## wurtzite ZnO (P63mc), interstitial Pd
HSE06 results
remark: a lower state may be missing; a further charge may be stable; this method missed its lab check
maximum stable charge state, q_max: 2 e
lowest stable net charge: 0.00 e